Sr3Hf2O7 (Cmc21) by r2SCAN, of the electrons alone, at long wavelengths => refractive index anisotropy (Δn) 0.014, index of refraction 1.968
Sr2BC3O5N3 (R3) by HSE => net magnetic moment μ 0.00 Bohr magnetons per atom
K2Ge2S5·H2O (P1) by r²SCAN => ρ_calc 2.25 g/cm3, formation energy with respect to competing phases 27 meV/atom, atomization energy per atom 3.56 eV per atom
rock-salt InAs (Fm-3m), (210) surface by r²SCAN => E_vac − EF 4.59 eV [measured: InAs (F-43m): work function = 5.07 eV]